| formula | system | method | remark | ΔE_B(C 1s) vs. C bonded to 3 H and C in AlMe2(OiPr)(g) [eV] |
|---|---|---|---|---|
| (101) face of alpha-cristobalite SiO2 carrying 4.9 hydroxyls per square nanometre as single silanols | C atom (in C4H10AlO4; bonded to 3 H and C; one of 2 alike) of the adsorbed product of the step O-AlMe(OiPr)* + O3 → O-Al(OiPr)(OOOMe)* (earlier: AlMe2(OiPr) monomer binds at O-H and loses Me as CH4), coverage 0.61 per nm² | PBEsol ΔSCF on r2SCAN+rVV10 geometries | not checked against measurements; the product may have lower forms | -0.30 |